First-principles data

DFT-r2SCAN gives TlNa₅S₄ [P2₁2₁2, #18] a density of 3.01 g/cm³, an energy above competing phases of 29 meV/atom and a cohesive energy of 2.98 eV/atom. DFT-HSE06 gives InPt₂Y [P6₃/mmc, #194] a calculated band gap of 0.0 eV. DFT-r2SCAN predicts that Ru₃Zr₃As₂P [P-62m, #189] has a magnetic moment of 0.0 μB per atom. DFT-HSE06 predicts that MoSCl [F-43m, #216] has a calculated band gap of 1.9 eV. DFT-r2SCAN gives TaZrScB₆ [Amm2, #38] a volume of 10 Å³ per atom. r2SCAN+D4 predicts that HI (hydrogen iodide) [C2/c, #15] has a formation energy of 0.0 eV per atom. DFT-PBE gives CeSi₅ [Immm, #71] a volume of 18 Å³ per atom. DFT-r2SCAN gives NaCuPdO4 [P2/m] a volume of 13 Å³ per atom.